Simulation summary

With hybrid DFT (HSE06), we obtain for a (001) slab of cubic AgTeF₆ (#225) (8.6 Å thick) a density of states within about 0.2 eV of the Fermi energy of 0.285 states/eV per atom.
Calculations on triclinic Ti₄Nb₂Mo (#2) with hybrid DFT (HSE06) yield a density of states within about 0.2 eV of the Fermi energy of 0.891 states/eV per atom.
Calculations on orthorhombic La₂AgAs (#63) with MVS yield a density of states within about 0.2 eV of the Fermi energy of 0.639 states/eV per atom.
Calculations on a (100) slab of tetragonal VPt₇ (#139) (9.7 Å thick) with DFT (r2SCAN) yield a density of states within about 0.2 eV of the Fermi energy of 0.976 states/eV per atom, a spin polarization near E_F of 21.64 % and a largest on-site spin moment of 1.881 μ_B.
Calculations on a (112̄0) slab of rhombohedral Ge₂Si₇C (#160) (7.5 Å thick) with DFT (r2SCAN) yield a density of states within about 0.2 eV of the Fermi energy of 0.285 states/eV per atom.
Calculations on tetragonal Th₂Ge (#140) with DFT (r2SCAN) yield a density of states within about 0.2 eV of the Fermi energy of 0.614 states/eV per atom.
Calculations on rhombohedral Hf₅N₄ (#166) with DFT (PBEsol) yield a density of states within about 0.2 eV of the Fermi energy of 0.486 states/eV per atom.
With optB88-vdW, we obtain for monoclinic NbSn₂S₄Se₂ (#12) a density of states within about 0.2 eV of the Fermi energy of 0.258 states/eV per atom.
With hybrid DFT (HSE06), we obtain for a (112̄0) slab of trigonal AgCu₂ (#164) (6.7 Å thick) a density of states within about 0.2 eV of the Fermi energy of 0.217 states/eV per atom.
With DFT (PBEsol), we obtain for the (10-11) surface of Tb2O3 (P-3m1) (8.3 Å film) (remark: doubtful) a density of states within about 0.2 eV of the Fermi energy of 2.561 states/eV per atom.
With DFT (PBEsol), we obtain for a (110) slab of cubic Cs₂HgF₆ (#225) (6.4 Å thick) (remark: doubtful: the cells may be in different spin or electronic states, so their differences needn't come from the stated change) a density of states within about 0.2 eV of the Fermi energy of 1.120 states/eV per atom.
With DFT (PBEsol), we obtain for MgPd2Cu (Fm-3m) a density of states within about 0.2 eV of the Fermi energy of 0.181 states/eV per atom, an average Fermi velocity of 9.383 10⁵ m/s, a VRH shear modulus G of 53.73 GPa, a modulus of elasticity (Hill average) of 143.1 GPa, a second-order elastic constant C11 of 174.5 GPa and a second-order elastic constant C12 of 125.3 GPa.
Calculations on a (110) slab of tetragonal V₂MoPd (#123) (4.3 Å thick) with hybrid DFT (HSE06) yield a density of states within about 0.2 eV of the Fermi energy of 0.553 states/eV per atom.
With MGGAC, we obtain for a (100) slab of orthorhombic Nb₅Co (#65) (9.1 Å thick) a density of states within about 0.2 eV of the Fermi energy of 1.109 states/eV per atom.
With DFT (r2SCAN), we obtain for a (100) slab of tetragonal BaPtSi₃ (#107) (6.6 Å thick) a density of states within about 0.2 eV of the Fermi energy of 0.488 states/eV per atom.
With DFT-LDA, we obtain for a (110) slab of tetragonal Ti₃Ir₂Pd (#123) (8.1 Å thick) a density of states within about 0.2 eV of the Fermi energy of 1.018 states/eV per atom.
Calculations on the (100) surface of Ba2Cu4Zn5 (C2/m) (15.3 Å film) with rev-vdW-DF2 yield a density of states within about 0.2 eV of the Fermi energy of 0.465 states/eV per atom.
With DFT (r2SCAN), we obtain for Hf2TaGe6 (C222) a density of states within about 0.2 eV of the Fermi energy of 0.265 states/eV per atom.
With DFT (r2SCAN), we obtain for a (110) slab of tetragonal Fe₂IrAl₃ (#123) (8.2 Å thick) a density of states within about 0.2 eV of the Fermi energy of 0.729 states/eV per atom, a spin polarization near E_F of -37.20 % and a largest on-site spin moment of 2.528 μ_B.
Calculations on a (112̄0) slab of rhombohedral SrMg₂Rh (#160) (6.9 Å thick) with hybrid DFT (HSE06) yield a density of states within about 0.2 eV of the Fermi energy of 0.483 states/eV per atom.
With DFT (r2SCAN), we obtain for a (110) slab of tetragonal MgIrZn (#107) (13.3 Å thick) a density of states within about 0.2 eV of the Fermi energy of 0.382 states/eV per atom.
With DFT (PBEsol), we obtain for trigonal HfTi₂C₂N (#156) a density of states within about 0.2 eV of the Fermi energy of 0.217 states/eV per atom, a VRH shear modulus G of 201.3 GPa, a modulus of elasticity (Hill average) of 481.9 GPa, a second-order elastic constant C11 of 528.6 GPa, a second-order elastic constant C12 of 134.3 GPa and a second-order elastic constant C13 of 133.9 GPa.
Calculations on a (101̄0) slab of trigonal RuIr₂Co₂ (#164) (9.2 Å thick) with mBEEF yield a density of states within about 0.2 eV of the Fermi energy of 1.015 states/eV per atom, a spin polarization near E_F of -15.04 % and a largest on-site spin moment of 2.055 μ_B.
Calculations on a (100) slab of tetragonal BaAuZn₂Si (#107) (4.4 Å thick) with DFT-LDA (remark: doubtful) yield a density of states within about 0.2 eV of the Fermi energy of 0.363 states/eV per atom.